optB88-vdW//rev-vdW-DF2 run on *HCOOH → *COOH + *H over Ir(211) (remark: the same calculation in rev-vdW-DF2 missed its lab check; the saddle is mainly another motion than the bond's breaking) finished: forward barrier Ea,fwd, referenced to the adsorbed reactant = 0.16 eV, transition-state energy referenced to the vapor-phase reactant = -0.97 eV
rev-vdW-DF2 run on reaction SiCl2SiCl3* → SiCl3* + SiCl2* on Si-terminated tetragonal MoSi2(112) precovered with 7.3 N per nm², supercell area of 1.24 nm² (remark: this method missed its lab check on clean surfaces' barriers; the surface itself rearranges; the layer has a lower arrangement that the search missed; may include a further rebuilding of the surface; a lower path, on which other bonds change too, may exist) finished: forward barrier Ea,fwd, referenced to the adsorbed reactant = 1.42 eV
r2SCAN+rVV10//rev-vdW-DF2 run on the reaction Ti(N(CH3)2)2N* → Ti(N(CH3)2)2* + N* on N/Ti-terminated TiN(100) (remark: the same calculation in rev-vdW-DF2 missed its lab check; the program warned about an electronic state) finished: forward barrier Ea,fwd, referenced to the adsorbed reactant = 3.28 eV
optB88-vdW//rev-vdW-DF2 run on *CH₂CHCHO → *CH₂CHCO + *H over Ru(0001) (remark: the same calculation in rev-vdW-DF2 missed its lab check) finished: forward barrier Ea,fwd, referenced to the adsorbed reactant = 0.30 eV, transition-state energy referenced to the vapor-phase reactant = -1.97 eV
r2SCAN+rVV10//rev-vdW-DF2 run on reaction Ni(Me-amd)2* → Ni(CH3NC(CH3)NCH2)(Me-amd)* + H* on Ni/Si-terminated NiSi(111), Me-amd: N,N'-dimethylacetamidinate (remark: the same calculation in rev-vdW-DF2 missed its lab check) finished: forward barrier Ea,fwd, referenced to the adsorbed reactant = 1.48 eV, transition-state energy referenced to the vapor-phase reactant = -3.86 eV
rev-vdW-DF2 run on reaction SiH3N(CH3)2* → N(CH3)2* + SiH3* on Si/Ti-terminated C54-TiSi2(131) (axes a < b < c) (remark: this method missed its lab check) finished: forward barrier Ea,fwd, referenced to the adsorbed reactant = 0.11 eV, transition-state energy referenced to the vapor-phase reactant = -1.74 eV
RPBE//rev-vdW-DF2 run on the reaction Rh(cod)* → Rh(cyclo[CH2CH2CHCHCH2CHCHCH])* + H* on Rh(111) precovered with 4.0 N per nm², 1.01 nm² cell, cod: 1,5-cyclooctadiene (remark: the barrier may be too low, as DFT didn't follow the whole path) finished: forward barrier Ea,fwd, referenced to the adsorbed reactant = 1.32 eV, reverse reaction barrier with respect to separately adsorbed products = 0.58 eV, transition-state energy relative to that on the clean surface, both referenced to the gas phase = -0.36 eV
RPBE//rev-vdW-DF2 run on bond cleavage in CH₂CH* yielding CH₂C* + H* on ε-TaN(10-11) terminated by N atoms finished: forward barrier Ea,fwd, referenced to the adsorbed reactant = 0.83 eV
optB88-vdW//rev-vdW-DF2 run on the reaction Mo(CH3NCH2)(N(CH3)2)3* → Mo(N(CH3)2)3* + CH3NCH2* on Mo(111) (remark: the same calculation in rev-vdW-DF2 missed its lab check) finished: forward barrier Ea,fwd, referenced to the adsorbed reactant = 0.02 eV
r2SCAN+rVV10//rev-vdW-DF2 run on the reaction Al(N(CH3)2)I2* → Al(N(CH3)2)I* + I* on Al/Sc-terminated Al3Sc(111) (remark: the same calculation in rev-vdW-DF2 missed its lab check) finished: forward barrier Ea,fwd, referenced to the adsorbed reactant = 0.15 eV, transition-state energy referenced to the vapor-phase reactant = -2.26 eV
RPBE//rev-vdW-DF2 run on reaction Al(N(CH3)2)* → Al* + N(CH3)2* on Al/Ni-terminated NiAl(110) precovered with 6.4 O per nm², supercell area of 0.94 nm² (remark: the surface itself rearranges; the search may have missed a lower arrangement of the layer) finished: forward barrier Ea,fwd, referenced to the adsorbed reactant = 1.71 eV, reverse reaction barrier with respect to separately adsorbed products = 0.46 eV, transition-state energy relative to that on the clean surface, both referenced to the gas phase = -0.55 eV
rev-vdW-DF2 run on SiH₂SiH₂* → 2 SiH₂* on Si-terminated TaSi₂(10-12) (remark: this method missed its lab check; an adsorbate has partly split) finished: forward barrier Ea,fwd, referenced to the adsorbed reactant = 0.24 eV
rev-vdW-DF2 run on reaction Ni(tmeda)* → Ni(CH3N(CH3)CH2CHN(CH3)CH3)* + H* on Ni-terminated δ-Ni2Si(100) (axes b < a < c), tmeda: tetramethylethylenediamine (remark: this method missed its lab check; the barrier may be too low, as DFT didn't follow the whole path) finished: forward barrier Ea,fwd, referenced to the adsorbed reactant = 1.10 eV
optB88-vdW//rev-vdW-DF2 run on bond cleavage in Mo(NH₃)Br₃* yielding Mo(NH₂)Br₃* and H* on the Mo/N-terminated (001) facet of β-phase Mo₂N (remark: the same calculation in rev-vdW-DF2 missed its lab check; the barrier may be far too high, as the path may not begin at the reactant's lowest pose) finished: forward barrier Ea,fwd, referenced to the adsorbed reactant = 0.78 eV
r2SCAN+rVV10//rev-vdW-DF2 run on SiHCH₂CHCH₂* → SiCH₂CHCH₂* + H* on Co/Si-terminated CoSi(100) (remark: the same calculation in rev-vdW-DF2 missed its lab check; the slab's lower magnetic state isn't used) finished: forward barrier Ea,fwd, referenced to the adsorbed reactant = 0.34 eV
RPBE//rev-vdW-DF2 run on ligand dissociation over Si-terminated Mo₃Si(110) (*Mo(N(CH₃)₂) → *Mo + *N(CH₃)₂) finished: forward barrier Ea,fwd, referenced to the adsorbed reactant = 0.67 eV